First-principles data

At the r2SCAN+U+rVV10 level, the (213) surface of CuNOF4 (I4cm) shows an E_surf of 0.29 J m-2.